formula, space group, system, functional, remark, result
2H-Se₂W, -, "O on the Se site neighboring P on the Se site, 2H polytype, at the measured lattice, charge -1, atom: W with 1 O at 2.07 Å, 1 P at 2.44 Å and 4 Se at 2.52 to 2.56 Å, 2.1 Å from the defect", PBEsol ΔSCF on r2SCAN geometries, "such values missed their lab check, which had only other elements", core-level W 4f binding-energy shift (relative to the perfect crystal) -0.31 eV
W(001)/orthorhombic Hf₀.₅Zr₀.₅O₂/W(001) stack with 6.0 extra O atoms per nm², -, "W atom (bonded to 1 H at 2.02 Å, 1 O at 2.05 Å and 8 W at 2.62 to 3.43 Å; bonded to the added H; in the electrode's outer plane that the polarization points towards) at H on O's site (1.1 Å outside the electrode's outer plane that the polarization points towards) in a stack", r2SCAN ΔSCF, "atoms' shifts narrowly missed their lab check; one small model of the interface; the stack has a lower, rebuilt form; includes a wider rearrangement of the stack", core-level W 4f binding-energy shift (relative to the same atom without the defect) -0.39 eV
2H-S₂W, No. 194, "C on the S site neighboring C on the S site, 2H polytype, at the measured lattice, charge -2, atom: W with 2 C at 2.03 Å and 4 S at 2.39 Å, 2.0 Å from the defect", r2SCAN ΔSCF, "such values missed their lab check, which had only other elements", core-level W 4f binding-energy shift (relative to the perfect crystal) -1.35 eV; initial-state part of the W 4f shift (relative to the perfect crystal) -1.42 eV; final-state (screening) part of the W 4f shift (relative to the perfect crystal) 0.07 eV
amorphous HfO₂ film on a monolayer of WSe₂, -, W atom (bonded to 5 Se at 2.47 to 2.55 Å; 2.6 Å from the defect's centre; 3.0 Å into the monolayer WSe2 from the interface) at a Se vacancy (charge -2; 1.6 Å into the monolayer WSe2 from the interface) in a stack, PBEsol ΔSCF on HSE06+D3(BJ) geometries, atoms' shifts narrowly missed their lab check; one small model of the interface, core-level W 4f binding-energy shift (relative to the mean line inside the monolayer WSe2 without the defect) -1.15 eV; initial-state part of the W 4f shift (relative to the mean line inside the monolayer WSe2 without the defect) -1.09 eV; final-state (screening) part of the W 4f shift (relative to the mean line inside the monolayer WSe2 without the defect) -0.06 eV
monoclinic GaInO₄Zn, No. 10, "Mg on the Zn site neighboring W on the In site, Ga and Zn ordered in rows, charge +3, on the In site with 6 O at 2.15 to 2.21 Å, atom: W with 6 O at 1.87 to 2.05 Å, part of the defect", r2SCAN ΔSCF, "such values missed their lab check, which had only other elements; less sure, as charge may have moved towards the hole", core-level W 4f binding-energy shift (relative to W on Ga's site at charge +3) -0.35 eV; final-state (screening) part of the W 4f shift (relative to W on Ga's site at charge +3) -0.17 eV
W(110)/a-Al₂O₃/W(110) (+6.2 O/nm²), -, W atom (bonded to 13 W at 2.71 to 3.23 Å and 1 Al at 2.73 Å; bonded to the added Al; 2.2 Å into the electrode from the electrode's outer plane) at Al on W's site (in the electrode's outer plane) in a stack, LAK ΔSCF on r2SCAN geometries, "atoms' shifts narrowly missed their lab check; one small model of the interface; the stack has a lower, rebuilt form; includes a wider rearrangement of the stack", core-level W 4f binding-energy shift (relative to the same atom without the defect) -0.16 eV
bixbyite In2O3, Ia-3, "W on In's site next to a vacancy of In, charge 0, on the In site with 6 O at 2.18 Å and the In site with 6 O at 2.13 to 2.23 Å, atom: W with 6 O at 1.81 to 2.15 Å, part of the defect", PBEsol ΔSCF on r2SCAN geometries, "such values missed their lab check, which had only other elements; less sure, as charge may have moved towards the hole", core-level W 4f binding-energy shift (relative to W on In's site at charge +3) -1.03 eV
monoclinic-phase HfO₂(010) capacitor with W(110) electrodes and 5.6 excess O atoms per nm², -, W atom (bonded to 1 Cl at 2.58 Å and 10 W at 2.59 to 3.21 Å; bonded to the added Cl; in the electrode's outer plane) at Cl on O's site (2.1 Å into the monoclinic HfO2(010) from the electrode's outer plane) in a stack, r2SCAN ΔSCF, atoms' shifts narrowly missed their lab check; one small model of the interface; includes a wider rearrangement of the stack; atoms move off their sites, core-level W 4f binding-energy shift (relative to the same atom without the defect) -0.47 eV